Q: What does WC give for a nanosheet of Hf1 Te2?
A: The WF is 4.7 eV.

Q: What does PBE give for a nanosheet of Nb1 S4 W1 (on the lattice of NbWSe4)?
A: The WF is 6.0 eV.

Task: estimate the PBE result for a nanosheet of S1 Se1 Sn2 Te4 Zr1 (remark: doubtful).
Answer: WF 5.4 eV

Task: estimate the LDA result for a nanosheet of S2 Ta1.
Answer: WF 6.1 eV

Task: estimate the PBEsol result for a nanosheet of Cu1 O4 Sn3 (remark: doubtful).
Answer: WF 4.8 eV

Task: estimate the PBEsol result for a sheet of VSnSe4 (-2% uniaxial strain along a shortest lattice vector).
Answer: WF 5.4 eV

Task: estimate the PBE result for a nanosheet of Fe2 S1 Se1 (+3% uniaxial strain along a shortest lattice vector) (remark: doubtful: the k-mesh, or the interpolation on it, may be too coarse).
Answer: WF 4.6 eV

Task: estimate the LDA result for a sheet of MoReSe4 (on the lattice of MoReS4).
Answer: WF 4.4 eV

Q: What does LDA give for a nanosheet of Nb1 S2?
A: The WF is 6.3 eV.

Task: estimate the PBE result for a nanosheet of C1 Si1 Sn1 V1 (remark: not the ground state; doubtful).
Answer: WF 4.4 eV

Task: estimate the revPBE result for a sheet of ZrSnSe4 (-0.75% biaxial strain in its plane).
Answer: WF 5.8 eV

Q: What does PBEsol give for a nanosheet of Co1 Cr1 I2 S2 (remark: doubtful)?
A: The WF is 5.1 eV.